Calculated properties

Formula	Space group	System	Theory	Remark	Top optical phonon [cm⁻¹]
HgSn2Pb3Te6	C2/m	-	MACE-MPA-0 (machine-learned potential)	without LO-TO splitting	103
niobium monoxide	Pm-3m	+2% biaxial strain in the (110) plane	HSE	without LO-TO splitting	492
cesium hydrogen sulfide	P21/m	-0.5% biaxial strain in the (010) plane	r²SCAN	without LO-TO splitting	2662
Cu4NiPd	P4/mmm	-	HSE	without LO-TO splitting	255
Li4Cl3Br	Pm-3m	+2.4% biaxial strain in the (001) plane, other dimensions held	HSE	without LO-TO splitting	281
LiNaRbSb	R3m	-	GGA-PBEsol	without LO-TO splitting	299
NaHTe	C2	-	PET-OMAD-S (machine-learned potential)	without LO-TO splitting	1992
SnTaZrS6	P3m1	-	r2SCAN+D3(BJ)	without LO-TO splitting	377